Relaxed structures from a DFT study of these cases:
- S on Si's site with added H near the interface of pseudomorphic Si0.75Ge0.25 on Si(001)
- S on Si's site near the interface of pseudomorphic Si0.75Ge0.25 on Si(001)

They can include metastable forms and reference structures, such as a clean host or a free molecule. Learned potentials proposed many of the starting structures, and made any amorphous part.

A periodic cell (Ge30HSSi209, charge -1), relaxed in r2SCAN:
241
Lattice="12.174 0 0 0 12.174 0 0 0 32.9198" pbc="T T T"
Si 7.907 0.597 0.682
Si 11.558 1.85 0.689
Si 3.034 3.027 0.708
Si 6.675 4.282 0.688
Ge 10.336 5.469 0.713
Si 1.822 6.676 0.704
Si 5.465 7.921 0.704
Ge 9.114 9.131 0.71
Ge 0.623 10.303 0.686
Si 4.265 11.56 0.71
Ge 0.005 0.018 2.08
Si 3.653 1.208 2.075
Ge 7.302 2.437 2.08
Si 10.957 3.624 2.101
Si 2.398 4.842 2.057
Si 6.096 6.102 2.053
Si 9.738 7.302 2.114
Si 1.216 8.469 2.098
Si 4.847 9.732 2.083
Si 8.46 10.974 2.079
Si 0.592 4.265 3.45
Ge 4.239 5.488 3.434
Si 7.901 6.701 3.434
Si 1.858 0.599 3.457
Si 5.462 1.79 3.457
Si 9.153 3.019 3.477
Si 11.567 7.887 3.468
Si 3.026 9.121 3.452
Si 6.662 10.345 3.456
Ge 10.293 11.566 3.483
Ge 8.519 4.868 4.85
Si 12.162 6.065 4.843
Si 3.597 7.309 4.833
Si 7.282 8.507 4.785
Si 10.95 9.707 4.811
Si 2.448 10.952 4.807
Si 6.079 12.168 4.833
Si 9.71 1.23 4.894
Ge 1.195 2.42 4.854
Ge 4.855 3.615 4.87
Si 7.879 0.622 6.224
Si 10.371 5.453 6.243
Si 1.802 6.673 6.208
Ge 5.466 7.872 6.196
Ge 9.122 9.073 6.192
Ge 0.59 10.367 6.199
Si 4.245 11.587 6.174
Si 11.528 1.815 6.265
Si 3.011 3.033 6.267
Si 6.694 4.237 6.256
Si 1.164 8.495 7.545
Si 12.155 0.015 7.639
Si 3.622 1.187 7.58
Si 7.291 2.422 7.614
Si 10.946 3.638 7.628
Si 2.402 4.863 7.603
Si 6.061 6.037 7.614
Si 9.712 7.241 7.6
Ge 4.869 9.772 7.593
Ge 8.52 10.951 7.621
Si 5.446 1.789 8.927
Si 7.896 6.638 8.948
Ge 2.951 9.162 8.943
Si 1.818 0.618 8.986
Si 9.114 3.023 8.992
Si 0.597 4.261 8.996
Si 4.234 5.425 8.963
Ge 11.534 7.911 8.994
Si 6.692 10.32 9.022
Si 10.357 11.568 9.025
Si 4.815 3.566 10.294
Si 8.492 4.857 10.337
Ge 3.57 7.278 10.32
Ge 6.108 0.009 10.377
Si 9.717 1.211 10.368
Si 1.236 2.443 10.35
Si -0.001 6.071 10.378
Ge 7.324 8.455 10.398
Si 10.941 9.755 10.41
Si 2.368 10.974 10.37
Si 6.656 4.158 11.588
Ge 11.577 1.794 11.744
Si 3.034 3.021 11.749
Si 5.405 7.854 11.683
Si 7.929 0.661 11.79
Ge 10.302 5.521 11.751
Si 1.787 6.663 11.784
Si 9.137 9.166 11.798
Si 0.602 10.335 11.77
Ge 4.232 11.518 11.767
S 5.427 5.796 12.616
Si 3.61 1.205 13.144
Si 7.295 2.497 13.137
Si 2.369 4.822 13.138
Si 1.267 8.527 13.126
Ge 10.92 3.654 13.173
Si 9.755 7.369 13.165
Ge 4.921 9.641 13.211
Si 8.532 10.996 13.155
Si 0.01 12.134 13.16
H 6.932 6.449 13.979
Si 1.827 0.571 14.519
Ge 5.465 1.831 14.523
Si 0.601 4.242 14.527
Ge 11.604 7.97 14.528
Si 10.36 11.567 14.524
Si 9.073 3.101 14.55
Si 4.103 5.456 14.563
Si 3.034 9.113 14.561
Si 6.763 10.357 14.568
Si 8.133 6.814 14.743
Ge 9.723 1.24 15.91
Ge 1.239 2.42 15.916
Si 4.903 3.704 15.901
Ge 0.045 6.079 15.937
Si 3.689 7.318 15.914
Si 10.97 9.792 15.939
Si 2.446 10.951 15.908
Si 6.096 12.16 15.92
Si 8.587 4.895 15.982
Si 7.385 8.608 16.008
Si 7.892 0.611 17.308
Si 11.57 1.838 17.321
Si 3.097 3.075 17.278
Si 6.723 4.299 17.281
Si 1.892 6.71 17.312
Si 5.519 7.937 17.277
Si 0.629 10.371 17.29
Si 4.268 11.567 17.272
Si 10.387 5.473 17.351
Si 9.189 9.193 17.355
Si 3.678 1.232 18.638
Si 7.308 2.457 18.644
Si 4.878 9.749 18.645
Si 0.015 0.011 18.663
Si 10.987 3.653 18.693
Si 2.469 4.876 18.66
Si 6.105 6.111 18.651
Si 9.766 7.323 18.672
Si 1.233 8.538 18.653
Si 8.542 10.998 18.698
Si 1.848 0.631 20.008
Si 5.492 1.838 20.014
Si 9.137 3.053 20.019
Si 0.645 4.271 20.03
Si 4.286 5.494 20.02
Si 7.929 6.714 20.017
Si 11.59 7.93 20.026
Si 3.056 9.148 20.014
Si 6.702 10.357 20.018
Si 10.371 11.593 20.042
Si 6.098 0.011 21.375
Si 9.752 1.239 21.393
Si 1.24 2.444 21.384
Si 4.885 3.663 21.377
Si 8.532 4.882 21.375
Si 0.021 6.1 21.38
Si 3.664 7.319 21.373
Si 7.312 8.534 21.38
Si 10.968 9.752 21.386
Si 2.446 10.974 21.369
Si 7.923 0.616 22.739
Si 11.582 1.845 22.743
Si 3.062 3.055 22.741
Si 6.709 4.27 22.737
Si 10.362 5.489 22.732
Si 1.843 6.709 22.739
Si 5.487 7.923 22.737
Si 9.139 9.142 22.74
Si 0.623 10.364 22.736
Si 4.271 11.578 22.733
Si 0.007 0.011 24.097
Si 3.662 1.226 24.098
Si 7.313 2.441 24.096
Si 10.967 3.667 24.1
Si 2.445 4.88 24.097
Si 6.094 6.094 24.095
Si 9.747 7.311 24.093
Si 1.227 8.534 24.096
Si 4.876 9.749 24.093
Si 8.527 10.964 24.1
Si 1.833 0.62 25.456
Si 5.487 1.832 25.456
Si 9.138 3.049 25.454
Si 0.618 4.273 25.458
Si 4.269 5.485 25.456
Si 7.921 6.7 25.453
Si 11.572 7.921 25.452
Si 3.051 9.141 25.455
Si 6.699 10.354 25.456
Si 10.355 11.574 25.456
Si 6.088 0.003 26.816
Si 9.742 1.223 26.817
Si 1.221 2.444 26.816
Si 4.873 3.656 26.813
Si 8.522 4.871 26.814
Si 0.003 6.096 26.816
Si 3.655 7.311 26.811
Si 7.309 8.524 26.811
Si 10.96 9.745 26.814
Si 2.438 10.965 26.813
Si 7.913 0.611 28.173
Si 11.569 1.833 28.175
Si 3.048 3.049 28.173
Si 6.696 4.261 28.175
Si 10.348 5.478 28.172
Si 1.831 6.704 28.172
Si 5.482 7.913 28.168
Si 9.133 9.135 28.172
Si 0.613 10.353 28.172
Si 4.261 11.571 28.176
Si 0.003 0.003 29.53
Si 3.65 1.223 29.536
Si 7.298 2.432 29.535
Si 10.955 3.654 29.539
Si 2.436 4.875 29.53
Si 6.078 6.085 29.53
Si 9.732 7.301 29.526
Si 1.22 8.527 29.532
Si 4.871 9.737 29.525
Si 8.52 10.959 29.532
Si 1.826 0.609 30.895
Si 5.472 1.827 30.901
Si 9.123 3.039 30.892
Si 0.614 4.263 30.89
Si 4.255 5.48 30.9
Si 7.901 6.696 30.884
Si 11.561 7.906 30.878
Si 3.052 9.125 30.89
Si 6.69 10.349 30.887
Si 10.35 11.572 30.886
Si 8.489 4.864 32.237
Si 0.012 6.092 32.244
Si 7.269 8.512 32.24
Si 10.947 9.732 32.219
Si 2.468 10.958 32.239
Si 9.737 1.215 32.258
Si 1.215 2.435 32.254
Si 4.853 3.65 32.263
Si 3.644 7.301 32.266
Si 6.081 12.168 32.254

A periodic cell (Ge30HSSi209, charge -1), relaxed in r2SCAN:
241
Lattice="12.174 0 0 0 12.174 0 0 0 32.9198" pbc="T T T"
Si 7.918 0.588 0.685
Si 11.566 1.844 0.69
Si 3.04 3.022 0.709
Si 6.682 4.275 0.689
Ge 10.344 5.465 0.714
Si 1.829 6.672 0.703
Si 5.472 7.913 0.702
Ge 9.124 9.124 0.71
Ge 0.631 10.298 0.686
Si 4.273 11.553 0.709
Ge 0.016 0.013 2.081
Si 3.665 1.2 2.072
Ge 7.312 2.43 2.08
Si 10.97 3.62 2.102
Si 2.407 4.839 2.056
Si 6.106 6.096 2.052
Si 9.751 7.299 2.117
Si 1.228 8.463 2.099
Si 4.858 9.723 2.08
Si 8.476 10.965 2.082
Ge 4.25 5.48 3.433
Si 7.912 6.695 3.432
Si 1.873 0.589 3.456
Si 5.472 1.779 3.456
Si 9.166 3.01 3.474
Si 0.604 4.263 3.453
Si 11.582 7.88 3.472
Si 3.04 9.109 3.451
Si 6.674 10.332 3.451
Ge 10.312 11.549 3.489
Ge 1.222 2.416 4.849
Ge 8.536 4.862 4.844
Si 3.612 7.299 4.835
Si 7.298 8.499 4.785
Si 10.976 9.694 4.827
Si 2.462 10.94 4.805
Si 6.089 12.15 4.827
Si 9.725 1.219 4.886
Ge 4.871 3.608 4.867
Si 0.005 6.064 4.853
Si 7.891 0.601 6.21
Si 11.555 1.797 6.243
Si 6.712 4.23 6.249
Si 10.383 5.449 6.246
Si 1.825 6.665 6.221
Ge 5.482 7.861 6.196
Ge 9.138 9.061 6.196
Ge 0.627 10.344 6.22
Si 4.258 11.567 6.175
Si 3.034 3.029 6.275
Si 0.002 0.006 7.631
Si 3.64 1.17 7.573
Si 7.313 2.407 7.59
Si 10.99 3.62 7.598
Si 2.434 4.861 7.617
Si 6.086 6.029 7.612
Si 9.723 7.234 7.616
Si 1.217 8.477 7.585
Ge 4.886 9.755 7.598
Ge 8.533 10.94 7.622
Si 5.469 1.772 8.902
Si 9.17 2.974 8.933
Si 1.834 0.61 8.98
Si 0.618 4.251 8.993
Si 4.277 5.408 8.975
Si 7.908 6.609 8.969
Ge 11.556 7.899 8.997
Ge 3.018 9.123 9.01
Si 6.704 10.303 9.022
Si 10.381 11.548 9.014
Si 4.852 3.543 10.281
Si 8.544 4.774 10.27
Ge 6.122 0 10.365
Si 9.747 1.187 10.354
Si 1.26 2.444 10.355
Si 0.018 6.061 10.379
Ge 3.661 7.22 10.419
Ge 7.319 8.443 10.409
Si 10.955 9.743 10.408
Si 2.377 10.975 10.375
Si 6.755 4.007 11.53
Ge 11.595 1.794 11.739
Si 3.06 3.068 11.739
Ge 10.306 5.479 11.72
Si 7.972 0.575 11.77
Si 1.79 6.688 11.788
Si 5.428 7.998 11.81
Si 9.143 9.146 11.78
Si 0.601 10.343 11.769
Ge 4.201 11.642 11.751
H 6.337 5.17 12.324
Si 7.358 2.393 13.101
Si 2.493 4.898 13.119
Si 9.655 7.307 13.121
Si 1.214 8.529 13.127
Si 3.6 1.282 13.153
Ge 10.986 3.663 13.173
Ge 4.833 9.817 13.2
Si 8.537 10.946 13.155
Si 0.011 12.139 13.161
S 5.879 6.747 13.701
Si 1.825 0.593 14.519
Ge 5.491 1.851 14.508
Si 9.104 3.079 14.516
Si 0.689 4.284 14.52
Ge 11.509 7.946 14.514
Si 10.351 11.568 14.519
Si 4.177 5.556 14.646
Si 2.987 9.132 14.562
Si 6.727 10.386 14.562
Si 7.967 6.8 14.673
Si 6.085 0.011 15.93
Ge 9.719 1.24 15.911
Ge 1.235 2.438 15.918
Si 4.908 3.71 15.904
Si 8.497 4.878 15.905
Ge 0.011 6.087 15.928
Si 10.935 9.789 15.932
Si 2.423 10.971 15.914
Si 3.593 7.365 15.99
Si 7.33 8.612 15.988
Si 7.883 0.624 17.311
Si 11.557 1.855 17.315
Si 3.085 3.093 17.281
Si 6.702 4.292 17.299
Si 10.311 5.491 17.287
Si 5.474 7.952 17.293
Si 9.148 9.193 17.335
Si 0.597 10.382 17.284
Si 4.252 11.58 17.274
Si 1.811 6.736 17.356
Si 3.667 1.246 18.639
Si 12.169 0.026 18.658
Si 7.302 2.46 18.66
Si 10.942 3.679 18.661
Si 2.442 4.89 18.665
Si 6.085 6.122 18.654
Si 9.733 7.329 18.652
Si 1.196 8.57 18.677
Si 4.861 9.77 18.659
Si 8.517 11.001 18.693
Si 1.833 0.639 20.002
Si 5.479 1.845 20.019
Si 9.126 3.061 20.025
Si 0.607 4.28 20.014
Si 4.266 5.501 20.021
Si 7.912 6.721 20.017
Si 11.552 7.935 20.026
Si 3.038 9.16 20.022
Si 6.687 10.37 20.028
Si 10.352 11.598 20.035
Si 6.084 0.021 21.381
Si 9.741 1.243 21.39
Si 1.215 2.454 21.372
Si 4.87 3.671 21.377
Si 8.518 4.89 21.375
Si 0.001 6.106 21.376
Si 3.649 7.327 21.376
Si 7.299 8.541 21.381
Si 10.946 9.76 21.384
Si 2.434 10.988 21.374
Si 7.913 0.623 22.739
Si 11.57 1.845 22.742
Si 3.041 3.061 22.732
Si 6.697 4.274 22.736
Si 10.348 5.493 22.734
Si 1.826 6.713 22.736
Si 5.475 7.929 22.738
Si 9.124 9.147 22.743
Si 0.608 10.368 22.733
Si 4.258 11.586 22.739
Si 12.172 0.014 24.098
Si 3.648 1.235 24.096
Si 7.304 2.447 24.097
Si 10.957 3.669 24.099
Si 2.433 4.883 24.094
Si 6.085 6.099 24.095
Si 9.738 7.316 24.096
Si 1.217 8.538 24.093
Si 4.866 9.755 24.096
Si 8.518 10.971 24.102
Si 1.825 0.621 25.456
Si 5.477 1.836 25.454
Si 9.131 3.051 25.455
Si 0.61 4.274 25.456
Si 4.261 5.486 25.453
Si 7.913 6.702 25.455
Si 11.566 7.923 25.453
Si 3.043 9.142 25.454
Si 6.692 10.357 25.457
Si 10.348 11.576 25.458
Si 6.082 0.007 26.814
Si 9.738 1.225 26.818
Si 1.216 2.445 26.815
Si 4.868 3.659 26.812
Si 8.518 4.873 26.814
Si 12.173 6.097 26.816
Si 3.651 7.312 26.809
Si 7.305 8.527 26.812
Si 10.956 9.746 26.814
Si 2.434 10.967 26.813
Si 7.91 0.611 28.172
Si 11.567 1.833 28.176
Si 3.045 3.048 28.173
Si 6.693 4.26 28.174
Si 10.346 5.478 28.172
Si 1.829 6.702 28.172
Si 5.479 7.912 28.167
Si 9.131 9.134 28.173
Si 0.611 10.352 28.172
Si 4.259 11.569 28.175
Si 0.004 0.002 29.53
Si 3.652 1.221 29.535
Si 7.298 2.432 29.536
Si 10.955 3.654 29.539
Si 2.436 4.873 29.53
Si 6.079 6.084 29.53
Si 9.733 7.301 29.527
Si 1.221 8.525 29.531
Si 4.872 9.736 29.524
Si 8.521 10.96 29.533
Si 1.829 0.606 30.894
Si 5.475 1.823 30.903
Si 9.125 3.036 30.894
Si 0.616 4.26 30.891
Si 4.257 5.475 30.898
Si 7.904 6.692 30.884
Si 11.564 7.903 30.878
Si 3.055 9.121 30.889
Si 6.693 10.345 30.888
Si 10.352 11.57 30.886
Si 8.494 4.86 32.238
Si 0.016 6.089 32.244
Si 7.276 8.508 32.24
Si 10.954 9.729 32.218
Si 2.474 10.954 32.239
Si 9.743 1.213 32.259
Si 1.22 2.432 32.254
Si 4.857 3.647 32.263
Si 3.649 7.298 32.264
Si 6.088 12.164 32.255

A periodic cell (Ge30HSSi209, charge -1), relaxed in r2SCAN:
241
Lattice="12.174 0 0 0 12.174 0 0 0 32.9198" pbc="T T T"
Si 7.917 0.598 0.688
Si 11.566 1.852 0.692
Si 3.041 3.03 0.711
Si 6.682 4.284 0.691
Ge 10.346 5.475 0.713
Si 1.83 6.68 0.706
Si 5.472 7.923 0.707
Ge 9.123 9.134 0.713
Ge 0.63 10.307 0.69
Si 4.274 11.562 0.713
Ge 0.016 0.023 2.085
Si 3.665 1.21 2.077
Ge 7.313 2.441 2.085
Si 10.973 3.633 2.101
Si 2.41 4.847 2.058
Si 6.108 6.106 2.057
Si 9.753 7.308 2.118
Si 1.231 8.474 2.101
Si 4.859 9.735 2.087
Si 8.475 10.977 2.087
Ge 4.251 5.492 3.438
Si 7.915 6.707 3.438
Si 1.871 0.601 3.459
Si 5.472 1.794 3.462
Si 9.169 3.03 3.474
Si 0.607 4.271 3.455
Si 11.584 7.892 3.473
Si 3.04 9.126 3.46
Si 6.673 10.349 3.461
Ge 10.31 11.566 3.495
Si 3.616 7.314 4.841
Si 7.3 8.513 4.792
Si 10.978 9.708 4.828
Si 2.464 10.961 4.818
Si 6.089 12.171 4.84
Si 9.728 1.245 4.889
Ge 1.221 2.426 4.857
Ge 4.872 3.623 4.876
Ge 8.537 4.876 4.854
Si 0.008 6.075 4.852
Si 7.892 0.645 6.213
Si 10.39 5.461 6.247
Si 1.824 6.678 6.222
Ge 5.484 7.879 6.205
Ge 9.141 9.079 6.2
Ge 0.622 10.362 6.225
Si 4.255 11.599 6.191
Si 11.553 1.817 6.259
Si 3.033 3.041 6.278
Si 6.71 4.249 6.261
Si 0.008 0.024 7.645
Si 3.653 1.206 7.601
Si 7.304 2.435 7.62
Si 10.979 3.639 7.618
Si 2.428 4.87 7.614
Si 6.086 6.049 7.625
Si 9.732 7.247 7.614
Si 1.214 8.492 7.582
Ge 4.885 9.779 7.6
Ge 8.55 10.984 7.601
Si 1.843 0.623 8.994
Si 5.467 1.837 8.967
Si 9.15 3.016 8.971
Si 0.619 4.259 9.001
Si 4.259 5.435 8.977
Si 7.915 6.649 8.97
Ge 11.562 7.908 9.008
Ge 3.014 9.133 9.005
Si 6.718 10.377 8.984
Si 10.38 11.576 9.026
Si 8.524 4.824 10.313
Ge 7.344 8.533 10.341
Ge 6.12 0.029 10.382
Si 9.732 1.215 10.371
Si 1.255 2.447 10.366
Si 4.824 3.615 10.353
Si 0.033 6.067 10.391
Ge 3.64 7.237 10.415
Si 10.963 9.763 10.411
Si 2.392 10.978 10.382
Si 6.719 4.096 11.585
Ge 11.588 1.798 11.75
Ge 10.322 5.506 11.741
Si 5.482 7.968 11.703
Si 7.946 0.644 11.793
Si 3.032 3.059 11.776
Si 1.808 6.649 11.818
Si 9.149 9.168 11.779
Si 0.618 10.34 11.773
Ge 4.234 11.562 11.775
H 7.63 6.527 12.064
S 6.49 6.184 12.871
Si 7.299 2.459 13.142
Si 9.732 7.356 13.149
Si 1.264 8.526 13.126
Si 3.614 1.238 13.154
Ge 10.956 3.659 13.186
Si 2.492 4.872 13.191
Ge 4.887 9.696 13.221
Si 8.536 10.979 13.155
Si 0.014 12.135 13.163
Si 1.829 0.575 14.523
Ge 5.457 1.854 14.55
Si 9.08 3.087 14.539
Si 0.66 4.26 14.517
Si 4.348 5.528 14.478
Ge 11.58 7.956 14.518
Si 10.355 11.563 14.521
Si 3.024 9.09 14.578
Si 6.743 10.376 14.564
Si 8.048 6.797 14.667
Ge 9.713 1.233 15.909
Ge 1.232 2.423 15.921
Si 4.845 3.733 15.898
Si 8.499 4.889 15.925
Ge 0.024 6.07 15.929
Si 3.653 7.254 15.897
Si 7.299 8.566 15.949
Si 10.942 9.777 15.927
Si 2.431 10.941 15.906
Si 6.079 12.169 15.926
Si 7.877 0.606 17.306
Si 11.556 1.837 17.313
Si 3.083 3.059 17.295
Si 6.673 4.273 17.272
Si 10.324 5.473 17.289
Si 1.861 6.711 17.313
Si 5.454 7.922 17.267
Si 9.13 9.152 17.297
Si 0.602 10.363 17.282
Si 4.25 11.559 17.276
Si 3.657 1.219 18.645
Si 7.292 2.451 18.644
Si 6.085 6.104 18.637
Si 9.735 7.313 18.642
Si 4.86 9.74 18.644
Si 12.17 0.007 18.655
Si 10.949 3.662 18.663
Si 2.442 4.871 18.657
Si 1.212 8.535 18.65
Si 8.518 10.97 18.67
Si 1.828 0.617 20.008
Si 5.477 1.829 20.012
Si 9.12 3.048 20.012
Si 0.61 4.269 20.012
Si 4.267 5.487 20.01
Si 7.908 6.707 20.005
Si 11.56 7.922 20.007
Si 3.037 9.142 20.011
Si 6.686 10.351 20.011
Si 10.346 11.577 20.02
Si 6.087 0.004 21.369
Si 9.738 1.228 21.375
Si 1.217 2.442 21.371
Si 4.87 3.658 21.369
Si 8.517 4.878 21.366
Si 12.173 6.096 21.369
Si 3.65 7.312 21.367
Si 7.299 8.527 21.37
Si 10.95 9.744 21.372
Si 2.431 10.966 21.372
Si 7.913 0.61 22.73
Si 11.565 1.835 22.733
Si 3.043 3.052 22.729
Si 6.696 4.265 22.73
Si 10.345 5.484 22.726
Si 1.825 6.703 22.729
Si 5.475 7.918 22.73
Si 9.125 9.136 22.732
Si 0.605 10.354 22.73
Si 4.259 11.573 22.73
Si 12.171 0.006 24.091
Si 3.651 1.225 24.09
Si 7.305 2.438 24.09
Si 10.956 3.661 24.091
Si 2.433 4.876 24.09
Si 6.085 6.091 24.09
Si 9.737 7.308 24.089
Si 1.216 8.528 24.09
Si 4.868 9.745 24.09
Si 8.52 10.96 24.094
Si 1.824 0.616 25.449
Si 5.478 1.829 25.449
Si 9.13 3.046 25.45
Si 4.26 5.482 25.449
Si 7.913 6.697 25.45
Si 11.563 7.916 25.449
Si 3.042 9.137 25.448
Si 0.608 4.269 25.451
Si 6.693 10.351 25.452
Si 10.347 11.569 25.453
Si 6.084 0.003 26.81
Si 9.739 1.221 26.814
Si 1.216 2.442 26.811
Si 4.869 3.655 26.808
Si 8.519 4.869 26.811
Si 12.172 6.092 26.814
Si 3.651 7.309 26.806
Si 7.305 8.523 26.809
Si 10.957 9.742 26.811
Si 2.434 10.964 26.809
Si 7.91 0.61 28.17
Si 11.567 1.832 28.173
Si 3.045 3.047 28.17
Si 6.693 4.259 28.171
Si 10.345 5.476 28.171
Si 1.828 6.701 28.17
Si 5.479 7.912 28.165
Si 9.131 9.133 28.17
Si 0.611 10.351 28.169
Si 4.259 11.569 28.172
Si 0.006 0.003 29.528
Si 3.652 1.222 29.534
Si 7.299 2.433 29.534
Si 10.956 3.654 29.538
Si 2.438 4.874 29.528
Si 6.08 6.085 29.529
Si 9.734 7.302 29.526
Si 1.222 8.527 29.53
Si 4.873 9.737 29.523
Si 8.522 10.96 29.531
Si 1.829 0.609 30.893
Si 5.475 1.827 30.902
Si 9.125 3.04 30.893
Si 0.617 4.263 30.89
Si 4.258 5.479 30.898
Si 7.904 6.696 30.884
Si 11.565 7.908 30.877
Si 3.055 9.126 30.89
Si 6.694 10.349 30.887
Si 10.353 11.573 30.886
Si 8.496 4.866 32.239
Si 0.02 6.096 32.243
Si 7.277 8.515 32.242
Si 10.954 9.735 32.221
Si 2.474 10.961 32.241
Si 9.744 1.218 32.26
Si 1.222 2.437 32.255
Si 4.859 3.653 32.264
Si 3.651 7.304 32.267
Si 6.089 12.17 32.257
